Simulation summary

Crystal	Space group	Case	Functional	Result
MgFeF4	Cmmm, #65	-0.75% uniaxial deformation along [001]	rSCAN	maximum local spin moment 3.728 μ_B; axial stress under uniaxial loading (tensile positive) -1.265 GPa
Na3Tl2CoO4	Pmn21, #31	-	PBE+U	a 7.537 angstrom; b 8.672 angstrom; unit-cell edge length c 5.966 angstrom